First-principles data

wurtzite aluminum nitride, Ni-on-Al substitution (Ni$_{\mathrm{Al}}$), charge -1, spin 1, about Cs symmetry, nucleus: Al with 4 N at 1.89 to 1.90 Å, 4.95 Å from the atom with the most spin by PBEsol on HSE06 geometries → ²⁷Al quadrupolar coupling constant 0.67 MHz, atomic spin population (Voronoi partitioning) 0.002 electrons